According to r²SCAN+rVV10//rev-vdW-DF2, the reaction C2H2* → 2 CH* on Ru(0001) precovered with 3.9 O per nm² (1.02 nm² cell) (remark: the same calculation in rev-vdW-DF2 missed its lab check on clean surfaces' barriers; any barrier to entering the layer is left out) has an apparent activation barrier, referenced to the gas-phase reactant of -1.94 eV. According to optB88-vdW//rev-vdW-DF2, the reaction SiH3OC(CH3)(CHC(CH3)(O))* → acac* + SiH3* on Mo(110) (acac: acetylacetonate) (remark: the same calculation in rev-vdW-DF2 missed its lab check; it probably has a faster way to split) has an apparent activation barrier, referenced to the gas-phase reactant of -3.96 eV.